Mo3B2 (P4/mbm) by r2SCAN (remark: −1.15 eV on another face) → adsorption energy of H2O by r2SCAN -0.80 eV